Task: estimate the PBEsol ΔSCF on r2SCAN+rVV10 geometries result for a surface Al atom (bonded to 4 O, and to O of the adsorbate; 0.7 Å below the adsorbate-free surface's top heavy atom) beside intact adsorbed acetic acid on hydroxylated α-Al2O3(1-102), with 4.1 terminal OH and 4.1 bridging OH per nm² (coverage 0.82 per nm²) (remark: a bond of the surface opens).
Answer: core-level Al 2p3/2 binding-energy shift (relative to the substrate's own line) 0.77 eV